α-cristobalite SiO2(101) with 4.9 single silanols per nm², band of the O-H stretch of hydrogen-bonded OH bonded to Hf and Si (one mode per cell) at the reacting site after the step O-SiMe3* + HfCl4 → O-HfCl3* + SiMe3Cl (earlier: SiMe3(NMe2) binds at O-H and loses NMe2 as HNMe2), 1.6 nm² cell; r2SCAN+rVV10 (remark: the product may have lower forms); mean length of the stretching bonds 0.978 Å; Cartesian force constant between the bond's two atoms (along the bond) 42.9 eV/Å²; hydrogen-bond length from H to O 2.14 Å